Simulation summary

| Crystal | Symmetry | System | Theory | Result | experiment |
|---|---|---|---|---|---|
| KTi2CP | P4mm | -2.25% biaxial strain in the (110) plane | DFT-LDA | frequency of the lowest Γ-point optical mode (negative values denote imaginary frequencies) 93.37 cm^-1 | - |
| rhombohedral ZnGeN2 | R3m | - | GGA-PBE | frequency of the lowest Γ-point optical mode (negative values denote imaginary frequencies) 119.5 cm^-1 | - |
| Bi2Se3 | - | two-dimensional crystal | GGA-PBE | frequency of the lowest Γ-point optical mode (negative values denote imaginary frequencies) 37.32 cm^-1 | - |
| rutile MgF2 | - | -1.6% equibiaxial strain in (001) | GGA-PBE | frequency of the lowest Γ-point optical mode (negative values denote imaginary frequencies) 71.92 cm^-1; average electronic part of the relative permittivity 1.978 | unstrained MgF2 (rutile, P42/mnm): electronic permittivity = 1.91 |
| trigonal Si3Ge13 | P3m1 | - | GFN1-xTB (tight binding) | frequency of the lowest Γ-point optical mode (negative values denote imaginary frequencies) 28.39 cm^-1 | - |
| MgCu2-type ZrV2 | - | under biaxial strain of +2.4% in the (001) plane, other dimensions fixed | r²SCAN | frequency of the lowest Γ-point optical mode (negative values denote imaginary frequencies) -101.5 cm^-1 | - |
| orthorhombic ZrS2 | Pca2_1 | +1.5% strain along [100], no Poisson relaxation | GGA-PBEsol | frequency of the lowest Γ-point optical mode (negative values denote imaginary frequencies) 86.61 cm^-1 | - |
| orthorhombic Fe2CoPt3Ni2 | Pmm2 | - | MACE-MPA-0 (machine-learned potential) | frequency of the lowest Γ-point optical mode (negative values denote imaginary frequencies) 87.84 cm^-1 | - |
| KNbO3 | Pm-3m | +2.4% uniaxial strain along [111], other dimensions held | DFT-LDA | frequency of the lowest Γ-point optical mode (negative values denote imaginary frequencies) -164.7 cm^-1 | - |
| trigonal Mg2ZnO3 | P-3m1 | +2% equibiaxial strain in (0001) | GGA-PBEsol | frequency of the lowest Γ-point optical mode (negative values denote imaginary frequencies) 109.7 cm^-1; average electronic part of the relative permittivity 3.523; isotropically averaged refractive index n(λ → ∞) 1.877; extraordinary minus ordinary refractive index -0.011 | - |
| tetragonal Al2PAs | P-4m2 | - | MACE-MPA-0 (machine-learned potential) | frequency of the lowest Γ-point optical mode (negative values denote imaginary frequencies) 126.8 cm^-1 | - |
| hexagonal MoSSe | P6_3mc | uniaxial strain ε = -0.8% along [1-100] | PET-OMat-S+D3(BJ) (machine-learned potential) | frequency of the lowest Γ-point optical mode (negative values denote imaginary frequencies) 26.99 cm^-1 | - |